Calculated properties

r2SCAN+D4 predicts that the Rb2TeO2F4(110) surface (space group C2/m, monoclinic) (10.4 Å film) has an electron affinity χ of 1.93 eV.